{"formula": "hexagonal ordered Ge0.5Si0.5C", "sg": "P-6m2, hexagonal", "xc": "r²SCAN+rVV10", "volume [Å³ per atom]": 15.0}
{"formula": "In4AlP4Bi", "sg": "Imm2", "xc": "PET-OMat-S (machine-learned potential)", "volume [Å³ per atom]": 27.5}
{"formula": "tetragonal Al2Ag2La", "sg": "I4/mmm, tetragonal", "xc": "r²SCAN+SOC", "volume [Å³ per atom]": 21.5}
{"formula": "cubic MoV", "sg": "Pm-3m, cubic", "xc": "PBEsol", "volume [Å³ per atom]": 14.0}